Calculated properties

compound; space group; case; method; remark; result
Si on Ti's site in a stack of monoclinic HfO2(010) between TiN(001) electrodes with 7.5 more O per nm²; -; in the electrode's outer plane at interface 1, at a site bonded to 5 N + 1 O, 9.4×10¹³ per cm²; GGA-PBEsol; one site in one model; net atomic charge of Si from Bader analysis 3.03 e
unsupported 6-cation-layer (001) slab cleaved from ferroelectric o-Hf₀.₅Zr₀.₅O₂ (Pca21); -; P along c, Hf/Zr alternating planes, 1×2, +P face capped with 2 OH⁻ and −P face with 2 H⁺, 1×Zn_Hf and 1×V_O per 53 Å² cell, dopants in the centre layers; PBEsol on r2SCAN+rVV10 geometries; "not checked against measurements; the doped film is only metastable; includes a rearrangement of a face; sensitive to the arrangement of H; its sign can depend on which middle layer the dopants took"; doping-induced shift of the vacuum level at the positive polar face relative to that at the negative polar face -0.34 eV
wz-Zn₀.₆₇Mg₀.₃₃O alloyed with S at an anion fraction of 8.33%; -; no applied stress, one quasirandom Zn₃₂Mg₁₆O₄₄S₄ supercell, single-domain homogeneous reversal by way of the h-BN-type structure; LDA; "the same calculation in r2SCAN+rVV10 missed its lab check; real films switch at far lower fields"; "ideal coercive field from the steepest point of the switching energy profile, forward 15.8 MV/cm; backward-switching intrinsic Ec, from the steepest gradient of the energy–polarization path 14.4 MV/cm"
monoclinic HfO₂; #14; yttrium–fluorine complex (Y_Hf–F_O), charge -1, spin 1/2, on the O site with 3 Hf at a mean 2.08 Å, about C1 symmetry, nucleus: Hf with 7 O at 2.04 to 2.26 Å, 5.65 Å from the atom with the most spin; r2SCAN on HSE06 geometries; -; atomic spin population (Voronoi partitioning) 0.013 electrons
the reaction Ir(C2H4)2(acac)(g) → Ir(s) + 2 CH2CO(g) + 2 C2H4(g) + 1/2 C2H2(g) + H2(g); -; acac: acetylacetonate; optB88-vdW//rev-vdW-DF2; this method missed its lab check, putting depositions too far uphill; "reaction energy from total electronic energies 4.16 eV; ΔrG at 200 °C, pi = 1 bar for every gas 0.19 eV; ΔrG at 300 °C, pi = 1 bar for every gas -0.52 eV; ΔrG at 400 °C, pi = 1 bar for every gas -1.22 eV"
ZrHfO₄; #65; platinum at an interstitial site; HSE06; -; "nearest-neighbour Pt–O distance, charge state +4 1.97 angstrom; nearest-neighbour Pt–O distance, charge state +2 1.99 angstrom; nearest-neighbour Pt–O distance, charge state 0 1.98 angstrom; nearest-neighbour Pt–O distance, charge state -2 2.27 angstrom; nearest-neighbour Pt–O distance, charge state -4 2.27 angstrom"
reaction in which HF cleaves the Zr–N bond of Zr(OH)₃-NHZr(OH)₃, a model fragment of an oxidised zirconium nitride surface, in an aqueous medium; -; with 3 extra explicit water molecules and 1 M etchant, route where the new group first attaches to the metal; ωB97M-V/SMD//B3LYP-D4; "this method missed its lab check; the metal has fewer neighbors than in many solids, so may react far more easily than its film; the metal may hold too few waters; ωB97M-V's barriers on metals are below measured ones; forms with a further bridge, which can be much lower, were left out"; "gas-phase ΔEel part of the activation Gibbs energy at 25 °C 74.8 kJ mol⁻¹; implicit solvation contribution to the free energy barrier at 25 °C -21.2 kJ mol⁻¹; ZPE correction to the activation free energy at 25 °C -0.2 kJ mol⁻¹; thermal enthalpy component of the free energy barrier at 25 °C -3.0 kJ mol⁻¹; −TΔS contribution to ΔG‡ at 25 °C 5.6 kJ mol⁻¹"
diamond(111), with one H on each top C atom, after adsorbing 2.3 HF per nm²; -; reaction HF(g) → HF(surface, split or whole), 0.88 nm² surface cell; RPA@PBEsol//r2SCAN+rVV10; "r2SCAN+rVV10 missed its lab check on metals; a rebuilt layer, which a real surface needn't reach"; mean energy of reaction for building up this coverage from zero 1.27 eV
elementary step SiHCl₃(ads) → SiCl₃(ads) + H(ads) on NiSi(111) terminated by both Ni and Si, at a 1-dimethylamino-2-propoxide precoverage of 1.9 nm⁻²; -; 1.54 nm² cell, dmap: 1-dimethylamino-2-propoxide; harmonic transition-state theory on rev-vdW-DF2; "this method missed its lab check on clean surfaces' barriers; the layer has a lower arrangement that the search missed; the barrier may be too low, as DFT didn't follow the whole path; may be too fast, as any rise to the separated fragments isn't counted"; "decadic logarithm of the forward rate coefficient in s⁻¹ at 200 °C 9.7; decadic logarithm of the forward rate coefficient in s⁻¹ at 300 °C 10.3; decadic logarithm of the forward rate coefficient in s⁻¹ at 400 °C 10.7; common logarithm of the reaction probability per surface collision from the gas phase at 300 °C, layer blocking not included -2.7"
amorphous TiSi2O6; -; reaction Si-O + H2O → Si-OH + H-O of one molecule with one Si-O bond, mean over 3 typical bonds; r2SCAN on r2SCAN+rVV10 geometries; "barely checked against measurements; a learned potential made the glass; probably about 0.2 eV too low, to judge by coupled cluster on molecules; the search is unsure in glasses with a metal; at some sites the attacked bond doesn't fully break; at some sites a higher saddle may lie on the way; at some sites it includes the molecule's move from another atom, where it may react more easily"; activation energy Ea from the lowest-energy pre-reaction state at the bond 1.76 eV
MoP; #187; lanthanum atom occupying a molybdenum lattice site; RPBE on r2SCAN geometries; not checked against measurements; solution energy of La relative to bulk La and bulk Mo 2.59 eV
amorphous indium-gallium oxide (3:1 In:Ga); -; "O atom (bonded to 2 In and 1 Ga; 2.36 Å from the defect) at an O vacancy (charge +2; the missing O was bonded to 3 In and 1 Ga; nearest metals In at 2.1 Å, Ga at 2.4 Å, In at 2.5 Å, In at 2.7 Å and Ga at 3.3 Å)"; r²SCAN; "such values missed their lab check; a learned potential made the glass"; "¹⁷O quadrupolar coupling constant C_Q 5.12 MHz; quadrupole asymmetry parameter η 0.54"
Ge(100)-(2×1), with one H on each dimer atom; -; reaction Ge-H* + GaMe3 → Ge-GaMe2* + CH4 (ligand exchange on a hydrogen-ended surface), 1.28 nm² cell; transition-state theory on ωB97M-V//r2SCAN+rVV10 with a CCSD(T) cluster correction; not checked against measurements; "log10(k/s⁻¹) from the adsorbed state at 300 °C 2.6; log10(k/s⁻¹) from the adsorbed state at 400 °C 4.1"
InP; #216; PKA on the P sublattice, E_PKA = 9.09 eV, single run, coordination 4 In, 144-atom box, 0 K, recoil angle ≈3° to [111] and 68° to a PKA-to-neighbor bond vector, impact parameter b = 2.2 Å for In 4.4 Å ahead; r2SCAN molecular dynamics; -; recoil atom kinetic energy after 437.81 fs 0.21 eV
uncovered (0001) face of cobalt; -; "band of the symmetric Co-Cl stretch of Cl bonded to three Co (mixed with the motion of the slab's own bonds; one mode per cell) at the reacting site after the step HfCl4 → HfCl3* + Cl*, cell area 0.8 nm²"; rev-vdW-DF2; "such values missed their lab check in r2SCAN+rVV10; the product may have lower forms"; harmonic frequency 300 cm⁻¹
monolayer MoS2; -; etch step O3(g) → O (on 1 S) + O2 (near the surface, with no covalent bond to it) (O3 breaking its O-O bond), 1.40 nm² cell; transition-state theory on RPBE//r2SCAN+rVV10; "not checked against measurements; a spin crossing wasn't calculated"; "log10 of the reaction rate per free site (s⁻¹) from the gas at 1 Torr and 25 °C -11.5; log10 of the reaction rate per free site (s⁻¹) from the gas at 1 Torr and 250 °C -5.3; log10 of the reaction rate per free site (s⁻¹) from the gas at 1 Torr and 600 °C -1.8"
luzonite AlGa₃As₄; -; lead atom occupying a gallium lattice site, ordered phase of the alloy; r2SCAN with HSE06 band edges; this method missed its lab check on levels; "0–0 transition energy for hole capture starting from charge state 0 1.23 eV; lattice relaxation energy for hole capture by the 0 charge state 0.14 eV; mean phonon energy Eph for capture of a hole by the 0 charge state 26 meV; lower-bound Huang-Rhys factor for capture of a hole by the defect with charge 0 5.3; classical activation energy for non-radiative capture of a hole by the defect with charge 0 2.13 eV; emission FWHM at 300 K for hole capture in charge state 0 0.21 eV"
clean AlN(10-10) surface; -; ordered monolayer of the phosphonic acid C4H11O3P (R-PO(OH)2 → RPO3H* + H*, R = butyl, H* on a surface anion); r2SCAN+rVV10 on rev-vdW-DF2 geometries; "not checked against measurements; a small difference, which magnifies errors; at one density or more, protons moved, so the layer isn't quite the equation's product; at one density or more, the molecules pull a cation off the surface, and may etch it"; grafting energy per additional molecule between grafting densities of 3.24 and 4.32 nm⁻² (negative = favourable) -3.5 eV
amorphous In-Ga-Zn-O (In:Ga:Zn = 2:1:1); -; "O atom (bonded to 1 In, 1 Ga and 2 Zn; to 1 In, 1 Ga and 1 Zn without the defect; 2.68 Å from the defect) at an O vacancy (charge 0; the missing O was bonded to 1 In and 2 Ga; nearest metals Ga at 1.1 Å, Ga at 1.7 Å, In at 2.6 Å, In at 3.0 Å and Zn at 3.3 Å)"; LAK on r2SCAN geometries; "such values missed their lab check; a learned potential made the glass"; ¹⁷O quadrupolar coupling constant C_Q 2.83 MHz
V_O near the m-ZrO₂(001)/a-SiO₂ interface; -; 1.8 Å into the monoclinic ZrO2 from interface 2, at a site bonded to 3 Zr, Fermi level at the VBM of monoclinic ZrO2, against O2 molecules; HISS; "one site in one model; not checked against measurements"; "formation energy of the +1 charge state 2.00 eV; formation energy of the 0 charge state 6.82 eV; formation energy of the -1 charge state 12.83 eV; formation energy of the -2 charge state 18.94 eV"
H₃PO₄-mediated aqueous-phase hydrolysis of the Si–N linkage in SiF-NH at one vertex of a cage-like silicon nitride cluster, Si₄(NH)₆, carrying H at its other vertices; -; 3 extra explicit H2O, [etchant] = 1 M, associative pathway; r2SCAN-D4/SMD//B3LYP-D4; this method missed its lab check; second-intermediate free energy referenced to the free reactants (adduct, 25 °C) -29.0 kJ mol⁻¹
single-layer SnS-type PbSnSe₂ with upper Sn/Se and lower Pb/Se atoms; -; geometry optimization started from a polar phase; r²SCAN; not checked against measurements; mean effective charge of a metal cation over its polar off-centre shift 4.8 e
sapphire (Al₂O₃); -; bismuth atom occupying an aluminum lattice site, charge +1, spin 1/2, about C3 symmetry, nucleus: Al with 6 O at 1.80 to 1.98 Å, 2.96 Å from the atom with the most spin, mean of 3 alike; PBEsol on HSE06 geometries; -; "²⁷Al nuclear quadrupole coupling constant (NQCC) -3.54 MHz; atomic spin population (Voronoi partitioning) -0.001 electrons"
amorphous In-Ga-Zn oxide (In:Ga:Zn = 1:1:2); -; "O atom (of a hydroxyl; neighbours Zn at 1.99 Å (which has 4 O), Zn at 2.14 Å (5 O), In at 2.26 Å (5 O); H at 0.989 Å; 0.99 Å from the defect) at interstitial H (charge -1; as a hydroxyl; nearest metals Zn at 2.5 Å, Zn at 2.6 Å, Zn at 2.6 Å, Zn at 2.6 Å and In at 2.7 Å)"; HSE06 ΔSCF on r2SCAN geometries; "a learned potential made the glass; it may ionize in a larger cell; metals trap two of the electrons, and in HSE06 such forms are almost never as stable as charge +1; includes a lasting rearrangement of the glass; without the cell's charged background, about 0.2 eV higher per unit of positive charge"; O 1s core-level binding energy shift relative to the O average in the defect-free film 0.53 eV
gaseous TiC6Cl2H14O2, the monomer of Ti2(OiPr)4Cl4; -; of the crystal in space group P21/c, Z = 2 (primitive cell); rev-vdW-DF2; -; lowest vibrational frequency in the harmonic approximation 7 cm⁻¹
amorphous indium-gallium oxide (1:2 In:Ga); -; "O atom (bonded to 1 In and 2 Ga; 2.89 Å from the defect) at an O vacancy (charge 0; the missing O was bonded to 2 Ga; nearest metals Ga at 1.6 Å, Ga at 1.7 Å, Ga at 2.6 Å, In at 3.3 Å and In at 3.5 Å)"; HSE06 on r2SCAN geometries; "such values missed their lab check; a learned potential made the glass"; ¹⁷O quadrupolar coupling constant C_Q 5.35 MHz
amorphous In-Ga-Zn oxide (In:Ga:Zn = 1:2:1); -; "O atom (of a hydroxyl; neighbours Zn at 1.95 Å (which has 4 O), Zn at 1.95 Å (4 O), In at 2.64 Å (4 O); H at 0.979 Å; 0.98 Å from the defect) at interstitial H (charge -1; as a hydroxyl; nearest metals Zn at 2.3 Å, Zn at 2.4 Å, Ga at 2.6 Å, Zn at 2.8 Å and Ga at 3.1 Å)"; r2SCAN ΔSCF; "a learned potential made the glass; metals trap two of the electrons, and in HSE06 such forms are almost never as stable as charge +1; without the cell's charged background, about 0.2 eV higher per unit of positive charge"; O 1s core-level binding energy shift relative to the O average in the defect-free film 0.51 eV
wurtzite BeO; #186; lithium–lithium complex (Li_Be–Li_Be), most stable configuration of each charge state; HSEsol; not checked against measurements; "V_rel (q = +1, EF = VBM) 11.5 Å³; defect relaxation volume in charge state +1 at EF = E_CBM 19.5 Å³; biaxial strain coefficient of the formation energy ((001) plane, tensile strain positive) in charge state +1, Fermi energy at the valence-band maximum -154 meV/%; minimum ∂E_form/∂ε over orientations, uniaxial tension along [100] with lateral relaxation, charge state +1, Fermi level at Ev -123 meV/%; max ∂E_form/∂ε for [100] uniaxial stress, tension positive, maximum taken over orientations, charge state q = +1, εF = VBM 45 meV/%"
aqueous conversion of [Ge(C2H4O2)(OH)(H2O)]⁺ (distorted trigonal pyramidal, singlet, ligand bound by 1 carboxyl O, protonated at carboxyl O) to [Ge(C2H3O2)(H2O)2]⁺ (trigonal pyramidal, singlet, ligand bound by 1 carboxyl O); -; "balanced by liquid water; ligand, in any protonation state: acetate"; LC-ωPBE-D3(BJ)/SMD//B3LYP-D4 with no outer waters; not checked against measurements; standard Gibbs energy change at 25 °C 11.1 kJ mol⁻¹
zincblende GeSi; -; palladium atom occupying a germanium lattice site; r2SCAN with HSE06 band edges; less sure for a partly filled d or f shell; "(+/0) charge transition level above the VBM 0.21 eV; (+/0) charge transition level below the CBM 0.89 eV"
anatase TiO2 with 1 Be for Ti and 2 Sb for Ti in 16 formula units; -; lowest arrangement found, stress-free, space group P1, the ideal anatase cell's axes a ≤ b, single domain at 0 K and fixed strain; r2SCAN+rVV10 with PBEsol's Born charges and ε∞; "this method missed its lab check; the cell is polar, so this may be a frozen ferroelectric's response"; "mean zero-frequency dielectric permittivity ε(0) 36.8; a-axis static dielectric constant 49.9; static relative permittivity along the b axis 38.9; static relative permittivity along the c axis 21.7"
uncovered (100) face of copper; -; O atom (bonded to N) of intact adsorbed NO, adsorbed at a surface density of 0.99 × 10¹⁴ per cm²; PBEsol ΔSCF on r2SCAN+rVV10 geometries; -; O 1s core-level binding energy relative to EF (calibrated against one experimental peak) 530.25 eV